DFT results

DFT (r2SCAN) run on amorphous InGaZnO4 of low density (5.53 g/cm³), Ga atom (bonded to 4 O; 3.58 Å from the defect) at an O vacancy (charge +2; the missing O was bonded to 1 In, 1 Ga and 1 Zn; nearest metals Ga at 2.0 Å, Zn at 2.1 Å, In at 2.3 Å, Ga at 2.6 Å and Ga at 3.3 Å) (remark: not checked against measurements; a learned potential made the glass; includes a lasting rearrangement of the glass; without the cell's charged background, about 0.2 eV higher per unit of positive charge; with the core hole its sign may differ) finished: initial-state Ga 1s binding-energy shift (relative to its element's mean in the defect-free film) = 0.56 eV, initial-state Ga 1s binding-energy shift (relative to the same atom without the defect) = 0.12 eV
DFT (r2SCAN) run on amorphous indium gallium zinc oxide with an atomic ratio of In:Ga:Zn = 10:1:1, Ga atom (bonded to 4 O; 3.49 Å from the defect) at an O vacancy holding two H (charge +2; as one H on metal and a hydroxyl; the missing O was bonded to 2 In, 1 Ga and 1 Zn; nearest metals In at 2.1 Å, Zn at 2.2 Å, In at 2.2 Å, Ga at 2.4 Å and Ga at 3.7 Å) (remark: not checked against measurements; a learned potential made the glass; without the cell's charged background, about 0.2 eV higher per unit of positive charge; with the core hole its sign may differ) finished: initial-state Ga 1s binding-energy shift (relative to its element's mean in the defect-free film) = 0.06 eV, initial-state Ga 1s binding-energy shift (relative to the same atom without the defect) = 0.18 eV
DFT (r2SCAN) run on amorphous indium gallium zinc oxide with an atomic ratio of In:Ga:Zn = 1:3:2, Ga atom (bonded to 4 O; 3.03 Å from the defect) at an O vacancy (charge +2; the missing O was bonded to 2 In and 1 Ga; nearest metals Ga at 2.0 Å, Ga at 2.4 Å, In at 2.4 Å, In at 3.0 Å and Ga at 3.0 Å) (remark: not checked against measurements; a learned potential made the glass; includes a lasting rearrangement of the glass; without the cell's charged background, about 0.2 eV higher per unit of positive charge; with the core hole its sign may differ) finished: initial-state Ga 1s binding-energy shift (relative to its element's mean in the defect-free film) = -0.44 eV, initial-state Ga 1s binding-energy shift (relative to the same atom without the defect) = 0.08 eV
DFT (r2SCAN) run on amorphous In-Ga-Zn oxide (In:Ga:Zn = 1:3:6), Ga atom (bonded to 4 O; 3.12 Å from the defect) at an O vacancy holding one H (charge +1; as H on metal; the missing O was bonded to 2 Ga and 1 Zn; nearest metals Ga at 1.8 Å, Zn at 2.3 Å, Ga at 2.3 Å, Zn at 3.1 Å and Ga at 3.1 Å) (remark: not checked against measurements; a learned potential made the glass; without the cell's charged background, about 0.2 eV higher per unit of positive charge; with the core hole its sign may differ) finished: initial-state Ga 1s binding-energy shift (relative to its element's mean in the defect-free film) = 0.56 eV, initial-state Ga 1s binding-energy shift (relative to the same atom without the defect) = 0.05 eV
DFT (r2SCAN) run on a-InGaO (In:Ga = 1:5), Ga atom (bonded to 4 O; 2.83 Å from the defect) at an O vacancy holding two H (charge 0; as two H on metals; the missing O was bonded to 1 In and 3 Ga; nearest metals Ga at 2.1 Å, Ga at 2.1 Å, In at 2.3 Å, Ga at 2.8 Å and In at 3.5 Å) (remark: not checked against measurements; a learned potential made the glass; with the core hole its sign may differ) finished: initial-state Ga 1s binding-energy shift (relative to its element's mean in the defect-free film) = 0.51 eV, initial-state Ga 1s binding-energy shift (relative to the same atom without the defect) = 0.02 eV
DFT (r2SCAN) run on a-GaZnO (Ga:Zn = 1:2), Ga atom (bonded to 4 O; 3.67 Å from the defect) (the lower in shift of 2 such) at an O vacancy holding one H (charge -1; as H on metal; the missing O was bonded to 2 Ga and 2 Zn; nearest metals Ga at 1.8 Å, Zn at 2.6 Å, Zn at 2.8 Å, Zn at 3.3 Å and Zn at 3.4 Å) (remark: not checked against measurements; a learned potential made the glass; metals trap two of the electrons, and in HSE06 such forms are almost never as stable as charge +1; includes a lasting rearrangement of the glass; without the cell's charged background, about 0.2 eV higher per unit of positive charge; with the core hole its sign may differ) finished: initial-state Ga 1s binding-energy shift (relative to its element's mean in the defect-free film) = -0.10 eV, initial-state Ga 1s binding-energy shift (relative to the same atom without the defect) = -0.16 eV
DFT (r2SCAN) run on Ga2O3 in the amorphous phase, Ga atom (bonded to 4 O; to 5 O without the defect; 3.24 Å from the defect) at interstitial H (charge -1; as a hydroxyl; nearest metals Ga at 2.4 Å, Ga at 2.4 Å, Ga at 2.5 Å, Ga at 2.8 Å and Ga at 3.2 Å) (remark: not checked against measurements; a learned potential made the glass; metals trap two of the electrons, and in HSE06 such forms are almost never as stable as charge +1; includes a lasting rearrangement of the glass; without the cell's charged background, about 0.2 eV higher per unit of positive charge; with the core hole its sign may differ) finished: initial-state Ga 1s binding-energy shift (relative to its element's mean in the defect-free film) = -0.15 eV, initial-state Ga 1s binding-energy shift (relative to the same atom without the defect) = 0.13 eV
DFT (r2SCAN) run on a-GaZnO (Ga:Zn = 5:1), Ga atom (bonded to 4 O; 3.73 Å from the defect) at an O vacancy (charge 0; the missing O was bonded to 3 Ga; nearest metals Ga at 1.5 Å, Ga at 1.9 Å, Ga at 2.5 Å, Ga at 3.1 Å and Ga at 3.5 Å) (remark: not checked against measurements; a learned potential made the glass; with the core hole its sign may differ) finished: initial-state Ga 1s binding-energy shift (relative to its element's mean in the defect-free film) = -0.05 eV, initial-state Ga 1s binding-energy shift (relative to the same atom without the defect) = -0.18 eV
DFT (r2SCAN) run on amorphous indium gallium zinc oxide with an atomic ratio of In:Ga:Zn = 1:4:1, Ga atom (bonded to 5 O; to 4 O without the defect; 2.47 Å from the defect) at interstitial H (charge -1; as a hydroxyl; nearest metals Ga at 2.4 Å, Ga at 2.5 Å, In at 2.6 Å, Ga at 2.7 Å and In at 2.9 Å) (remark: not checked against measurements; a learned potential made the glass; metals trap two of the electrons, and in HSE06 such forms are almost never as stable as charge +1; includes a lasting rearrangement of the glass; without the cell's charged background, about 0.2 eV higher per unit of positive charge; with the core hole its sign may differ) finished: initial-state Ga 1s binding-energy shift (relative to its element's mean in the defect-free film) = 0.01 eV, initial-state Ga 1s binding-energy shift (relative to the same atom without the defect) = -0.12 eV
DFT (r2SCAN) run on a-GaZnO (Ga:Zn = 1:1), Ga atom (bonded to 4 O; 2.52 Å from the defect) at interstitial H (charge -1; as a hydroxyl; nearest metals Ga at 2.4 Å, Ga at 2.5 Å, Zn at 2.5 Å, Ga at 2.7 Å and Ga at 2.9 Å) (remark: not checked against measurements; a learned potential made the glass; metals trap two of the electrons, and in HSE06 such forms are almost never as stable as charge +1; includes a lasting rearrangement of the glass; without the cell's charged background, about 0.2 eV higher per unit of positive charge; with the core hole its sign may differ) finished: initial-state Ga 1s binding-energy shift (relative to its element's mean in the defect-free film) = -0.08 eV, initial-state Ga 1s binding-energy shift (relative to the same atom without the defect) = 0.02 eV
DFT (r2SCAN) run on amorphous indium gallium zinc oxide with an atomic ratio of In:Ga:Zn = 3:1:2, Ga atom (bonded to 4 O; 3.91 Å from the defect) at interstitial H (charge +1; as a hydroxyl; nearest metals Zn at 2.3 Å, Zn at 2.4 Å, In at 2.6 Å, In at 2.6 Å and In at 2.8 Å) (remark: not checked against measurements; a learned potential made the glass; without the cell's charged background, about 0.2 eV higher per unit of positive charge; with the core hole its sign may differ) finished: initial-state Ga 1s binding-energy shift (relative to its element's mean in the defect-free film) = 0.45 eV, initial-state Ga 1s binding-energy shift (relative to the same atom without the defect) = 0.09 eV
DFT (r2SCAN) run on amorphous In-Ga oxide (In:Ga = 2:1), Ga atom (neighbours O at 1.87, 1.89, 1.95 and 1.98 Å; H at 1.93 Å; nearest metal In at 3.03 Å; 1.93 Å from the defect) at an O vacancy holding one H (charge -1; as H on metal; the missing O was bonded to 3 In and 1 Ga; nearest metals In at 1.7 Å, Ga at 2.2 Å, In at 2.2 Å, Ga at 2.5 Å and Ga at 3.5 Å) (remark: not checked against measurements; a learned potential made the glass; metals trap two of the electrons, and in HSE06 such forms are almost never as stable as charge +1; without the cell's charged background, about 0.2 eV higher per unit of positive charge; with the core hole its sign may differ) finished: initial-state Ga 1s binding-energy shift (relative to its element's mean in the defect-free film) = 0.49 eV, initial-state Ga 1s binding-energy shift (relative to the same atom without the defect) = 0.56 eV
DFT (r2SCAN) run on amorphous In-Ga-Zn oxide (In:Ga:Zn = 2:3:1), Ga atom (bonded to 4 O; 3.35 Å from the defect) at interstitial H (charge -1; as a hydroxyl; nearest metals Zn at 2.5 Å, Ga at 2.5 Å, Ga at 2.6 Å, Ga at 2.8 Å and Ga at 3.2 Å) (remark: not checked against measurements; a learned potential made the glass; metals trap two of the electrons, and in HSE06 such forms are almost never as stable as charge +1; without the cell's charged background, about 0.2 eV higher per unit of positive charge; with the core hole its sign may differ) finished: initial-state Ga 1s binding-energy shift (relative to its element's mean in the defect-free film) = -0.29 eV, initial-state Ga 1s binding-energy shift (relative to the same atom without the defect) = 0.26 eV
DFT (r2SCAN) run on amorphous In-Ga-Zn oxide (In:Ga:Zn = 1:1:2), Ga atom (bonded to 4 O; 3.35 Å from the defect) at an O vacancy holding two H (charge 0; as two H on metals; the missing O was bonded to 2 In and 2 Zn; nearest metals Zn at 1.8 Å, In at 2.2 Å, In at 2.4 Å, Zn at 3.0 Å and Ga at 3.4 Å) (remark: not checked against measurements; a learned potential made the glass; with the core hole its sign may differ) finished: initial-state Ga 1s binding-energy shift (relative to its element's mean in the defect-free film) = 0.15 eV, initial-state Ga 1s binding-energy shift (relative to the same atom without the defect) = 0.03 eV
DFT (r2SCAN) run on amorphous indium gallium zinc oxide with an atomic ratio of In:Ga:Zn = 3:2:1, Ga atom (neighbours O at 1.82, 1.85, 1.85 and 1.86 Å; nearest metal Ga at 2.90 Å; 2.41 Å from the defect) at interstitial H (charge +1; as a hydroxyl; nearest metals Ga at 2.4 Å, Zn at 2.5 Å, Ga at 3.1 Å, In at 3.2 Å and Zn at 3.7 Å) (remark: not checked against measurements; a learned potential made the glass; without the cell's charged background, about 0.2 eV higher per unit of positive charge; with the core hole its sign may differ) finished: initial-state Ga 1s binding-energy shift (relative to its element's mean in the defect-free film) = 0.29 eV, initial-state Ga 1s binding-energy shift (relative to the same atom without the defect) = 0.32 eV
DFT (r2SCAN) run on amorphous In-Ga-Zn oxide (In:Ga:Zn = 2:1:3), Ga atom (bonded to 4 O; 3.34 Å from the defect) at interstitial H (charge +1; as a hydroxyl; nearest metals Ga at 2.4 Å, In at 2.6 Å, In at 2.7 Å, In at 2.8 Å and In at 3.1 Å) (remark: not checked against measurements; a learned potential made the glass; without the cell's charged background, about 0.2 eV higher per unit of positive charge; with the core hole its sign may differ) finished: initial-state Ga 1s binding-energy shift (relative to its element's mean in the defect-free film) = -0.05 eV, initial-state Ga 1s binding-energy shift (relative to the same atom without the defect) = 0.13 eV
DFT (r2SCAN) run on a-InGaO (In:Ga = 3:1), Ga atom (bonded to 4 O; to 5 O without the defect; 2.22 Å from the defect) at an O vacancy (charge 0; the missing O was bonded to 2 In and 2 Ga; nearest metals Ga at 1.8 Å, In at 1.9 Å, Ga at 2.2 Å, In at 2.7 Å and Ga at 3.3 Å) (remark: not checked against measurements; a learned potential made the glass; it may ionize in a larger cell; with the core hole its sign may differ) finished: initial-state Ga 1s binding-energy shift (relative to its element's mean in the defect-free film) = 0.19 eV, initial-state Ga 1s binding-energy shift (relative to the same atom without the defect) = 0.28 eV
DFT (r2SCAN) run on amorphous In-Ga oxide (In:Ga = 1:1), Ga atom (bonded to 5 O; 3.93 Å from the defect) at interstitial H (charge -1; as a hydroxyl; nearest metals Ga at 2.4 Å, In at 2.6 Å, In at 2.7 Å, Ga at 2.8 Å and Ga at 2.9 Å) (remark: not checked against measurements; a learned potential made the glass; the structure isn't a minimum in HSE06; metals trap two of the electrons, and in HSE06 such forms are almost never as stable as charge +1; includes a lasting rearrangement of the glass; without the cell's charged background, about 0.2 eV higher per unit of positive charge; with the core hole its sign may differ) finished: initial-state Ga 1s binding-energy shift (relative to its element's mean in the defect-free film) = -0.62 eV, initial-state Ga 1s binding-energy shift (relative to the same atom without the defect) = 0.06 eV
DFT (r2SCAN) run on amorphous indium gallium zinc oxide with an atomic ratio of In:Ga:Zn = 2:1:1, Ga atom (neighbours O at 1.84, 1.88, 1.88 and 1.93 Å; nearest metal In at 3.16 Å), pristine structure from quench run 6 (remark: not checked against measurements; a learned potential made the glass) finished: initial-state Ga 1s binding-energy shift (relative to its element's mean in the defect-free film) = 0.13 eV
DFT (r2SCAN) run on amorphous indium gallium zinc oxide with an atomic ratio of In:Ga:Zn = 1:2:1, Ga atom (neighbours O at 1.82, 1.86, 1.89, 2.02 and 2.14 Å; nearest metal Zn at 3.01 Å), pristine structure from quench run 3 (remark: not checked against measurements; a learned potential made the glass) finished: initial-state Ga 1s binding-energy shift (relative to its element's mean in the defect-free film) = 0.32 eV
DFT (r2SCAN) run on amorphous indium gallium zinc oxide with an atomic ratio of In:Ga:Zn = 3:1:1, Ga atom (bonded to 4 O; 3.96 Å from the defect) at interstitial H (charge -1; as H on metal; nearest metals In at 1.7 Å, In at 2.1 Å, In at 3.1 Å, In at 3.5 Å and Ga at 4.0 Å) (remark: not checked against measurements; a learned potential made the glass; usually not the lowest form at this charge; includes a lasting rearrangement of the glass; without the cell's charged background, about 0.2 eV higher per unit of positive charge; with the core hole its sign may differ) finished: initial-state Ga 1s binding-energy shift (relative to its element's mean in the defect-free film) = 0.10 eV, initial-state Ga 1s binding-energy shift (relative to the same atom without the defect) = 0.09 eV